First-principles data

crystal; space group; theory; result
Ir9La4Si2; P-3m1; r2SCAN+rVV10; "theoretical density 14.39 g/cm3; E_hull (compound itself excluded from the hull) 26 meV atom⁻¹; cohesive energy 7.18 eV atom⁻¹; density of states at the Fermi energy 0.65 per eV per atom"
InAs3O9; Cc; r²SCAN; "theoretical density 4.20 g/cm3; E_hull (compound itself excluded from the hull) 22 meV atom⁻¹; cohesive energy 4.18 eV atom⁻¹"